1. Sr₄BiSbO in I4mm: r2SCAN and r2SCAN+rVV10 electronic permittivity 7.61, ionic permittivity 10.0, refractive index 2.76, birefringence 0.092, reflectance below the gap 0.219, electronic polarisability 35.5 Å³ per formula unit
2. sulvanite copper niobium sulfide in P4̄3m: DFT-r2SCAN electronic permittivity 6.12, ionic permittivity 0.31, refractive index 2.47, birefringence 0.000, reflectance below the gap 0.180, electronic polarisability 24.8 Å³ per formula unit
3. Na₂UF₆ in P3̄: DFT-HSE06 electronic permittivity 2.29, refractive index 1.51, birefringence 0.000, reflectance below the gap 0.042, electronic polarisability 8.25 Å³ per formula unit
4. Ba₂AlSbO₆ in Fm3̄m: DFT-r2SCAN electronic permittivity 4.10, ionic permittivity 12.4, refractive index 2.02, birefringence 0.000, reflectance below the gap 0.115, electronic polarisability 15.4 Å³ per formula unit
5. Ge₃TeSe₂ in P3m1: r2SCAN and r2SCAN+rVV10 electronic permittivity 29.0, ionic permittivity 47.5, refractive index 5.38, birefringence 0.475, reflectance below the gap 0.472, electronic polarisability 31.4 Å³ per formula unit
6. Ni₃(BO₃)₂ (nickel orthoborate) in Pnnm: DFT-HSE06 electronic permittivity 3.61, refractive index 1.90, birefringence 0.056, reflectance below the gap 0.096, electronic polarisability 11.1 Å³ per formula unit
7. Ba3SrGe2O8 in P-3m1: DFT-r2SCAN (remark: has imaginary modes) electronic permittivity 3.38, refractive index 1.84, birefringence 0.079, reflectance below the gap 0.087, electronic polarisability 25.0 Å³ per formula unit, highest polar longitudinal frequency 875 cm-1
8. β-silver metavanadate in Cm: DFT-r2SCAN electronic permittivity 6.15, ionic permittivity 10.3, refractive index 2.48, birefringence 0.187, reflectance below the gap 0.181, electronic polarisability 9.40 Å³ per formula unit
9. Ba₂ScTaS₆ in P2₁/c: DFT-r2SCAN electronic permittivity 9.10, ionic permittivity 85.3, refractive index 3.02, birefringence 0.025, reflectance below the gap 0.252, electronic polarisability 41.8 Å³ per formula unit
10. Ba2SrWO6 in R-3: DFT-r2SCAN electronic permittivity 4.10, ionic permittivity 24.3, refractive index 2.03, birefringence 0.012, reflectance below the gap 0.115, electronic polarisability 19.2 Å³ per formula unit
11. Na3Fe(CO3)(PO4) in P21/m: r2SCAN+U and HSE06 electronic permittivity 2.48, ionic permittivity 4.57, refractive index 1.57, birefringence 0.053, reflectance below the gap 0.050, electronic polarisability 11.9 Å³ per formula unit
12. BaFe(BO₃)₂ in P1̄: r2SCAN+U and HSE06 electronic permittivity 5.31, ionic permittivity 9.88, refractive index 2.31, birefringence 0.947, reflectance below the gap 0.156, electronic polarisability 17.1 Å³ per formula unit
13. BaCu₂SiSeS₃ in P1: DFT-r2SCAN electronic permittivity 5.78, ionic permittivity 3.82, refractive index 2.40, birefringence 0.308, reflectance below the gap 0.170, electronic polarisability 26.9 Å³ per formula unit
14. Ge₂ON₂ in Imm2: DFT-HSE06 electronic permittivity 3.69, refractive index 1.92, birefringence 0.139, reflectance below the gap 0.099, electronic polarisability 7.78 Å³ per formula unit; vs measured: Ge2ON2 (phase not stated): refractive index 1.8 (film, GeO2 layer nitrided by long ammonia anneal)
15. Hf₃Pd₄Bi₂Sb₂ in I4̄2m: DFT-r2SCAN electronic permittivity 18.7, ionic permittivity 3.02, refractive index 4.33, birefringence 0.010, reflectance below the gap 0.390, electronic polarisability 52.4 Å³ per formula unit
16. HgAs₂O₆ in P3̄1m: DFT-HSE06 electronic permittivity 3.99, refractive index 2.00, birefringence 0.071, reflectance below the gap 0.111, electronic polarisability 12.3 Å³ per formula unit
17. AlTa(PO₄)₂(SO₄) in Cc: DFT-r2SCAN electronic permittivity 2.82, ionic permittivity 5.32, refractive index 1.68, birefringence 0.042, reflectance below the gap 0.064, electronic polarisability 20.3 Å³ per formula unit
18. FeSnSbO6 in P42nm: r2SCAN+U and HSE06 electronic permittivity 4.35, ionic permittivity 9.02, refractive index 2.09, birefringence 0.117, reflectance below the gap 0.124, electronic polarisability 13.0 Å³ per formula unit
19. Lu2TiO5 in Pnma: DFT-HSE06 electronic permittivity 3.96, refractive index 1.99, birefringence 0.024, reflectance below the gap 0.110, electronic polarisability 12.1 Å³ per formula unit
20. La₄Bi₂O₉ in P1: DFT-HSE06 electronic permittivity 3.82, refractive index 1.95, birefringence 0.109, reflectance below the gap 0.104, electronic polarisability 34.5 Å³ per formula unit
21. MgSnF4 in P-1: DFT-HSE06 electronic permittivity 2.82, refractive index 1.68, birefringence 0.126, reflectance below the gap 0.064, electronic polarisability 7.22 Å³ per formula unit
22. Ba₂ZnRhO₆ in Fm3̄m: r2SCAN and HSE06 electronic permittivity 7.00, ionic permittivity 25.3, refractive index 2.65, birefringence 0.000, reflectance below the gap 0.204, electronic polarisability 20.9 Å³ per formula unit
23. Be(H₂PO₂)₂ (beryllium hypophosphite) in P4₁2₁2: r2SCAN and r2SCAN+rVV10 electronic permittivity 2.46, ionic permittivity 1.60, refractive index 1.57, birefringence 0.018, reflectance below the gap 0.049, electronic polarisability 9.29 Å³ per formula unit
24. BaCrAsO₆ in P312: r2SCAN+U and HSE06 electronic permittivity 4.27, ionic permittivity 9.83, refractive index 2.07, birefringence 0.332, reflectance below the gap 0.121, electronic polarisability 15.2 Å³ per formula unit